First-principles data

We ran PBEsol+DMFT on Hf substituting for Co in Co (Fm-3m) (12.5% Hf) and found that its maximum PM-phase persistent d-shell moment is 0.807 μB and its highest instantaneous on-site magnetic moment of the d electrons is 1.689 μB.
When Sn substituting for Fe (next to 4 Fe and 4 Ga) in D03 Fe3Ga (Fm-3m) (1 in 24) is calculated with PBEsol+DMFT, the maximum PM-phase persistent d-shell moment is 2.370 μB and the highest instantaneous on-site magnetic moment of the d electrons is 2.639 μB.
When Cr₂CoC(010) surface (Pnma) (9.7 Å thick layer) is calculated with PBEsol+DMFT, the maximum PM-phase persistent d-shell moment is 2.077 μB and the highest instantaneous on-site magnetic moment of the d electrons is 2.817 μB.
When a neutral Ni vacancy (site 2 of 3) in Ca2MnNi4As3 (P-4m2) (30-atom cell) is calculated with PBEsol+DMFT (remark: not the ground state), the maximum PM-phase persistent d-shell moment is 3.658 μB and the highest instantaneous on-site magnetic moment of the d electrons is 3.775 μB.
We ran PBEsol+DMFT on La substituting for Y in YVOSe2 (C2/m) (1 in 6) and found that its maximum PM-phase persistent d-shell moment is 2.187 μB and its highest instantaneous on-site magnetic moment of the d electrons is 2.550 μB.
We ran PBEsol+DMFT on the (100) surface of Mn3Co4Ga (I4/mmm) (6.0 Å film) and found that its maximum PM-phase persistent d-shell moment is 3.621 μB and its highest instantaneous on-site magnetic moment of the d electrons is 3.763 μB.
We ran PBEsol+DMFT on Ba₄RhAu (P4/mmm) and found that its maximum PM-phase persistent d-shell moment is 0.000 μB, its highest instantaneous on-site magnetic moment of the d electrons is 0.872 μB and its ratio of the quasiparticle effective mass to the band mass is 1.008.
When a (110) film of MgIr8 (about 12 Å thick ({100} on the underlying cubic axes), with Co for the outermost Ir) is calculated with PBEsol+DMFT, the maximum PM-phase persistent d-shell moment is 1.497 μB, the highest instantaneous on-site magnetic moment of the d electrons is 1.825 μB and the ratio of the quasiparticle effective mass to the band mass is 3.201.